Simulation summary

BiSe₅Y₆ [C2/m] / DFT-PBEsol / V/N 24.2 Å³ per atom
BaInPd [C2/m], (001) face, slab thickness = 5.7 Å / HISS / calculated VBM–CBM gap 0.00 eV